Calculated properties

Compound  Space group  Method  Result
Au1 I4 K1 O12  C2  r2SCAN meta-GGA  electronic part of the relative permittivity (ε_el) 4.01; lowest optical phonon frequency at Γ 57 cm-1; highest optical phonon frequency for q → 0 including the nonanalytic term 826 cm-1; average polar-mode frequency ⟨ω⟩ 112 cm-1
N1 Na1 Se1 Zr1  Pmmn  r2SCAN meta-GGA  electronic part of the relative permittivity (ε_el) 6.41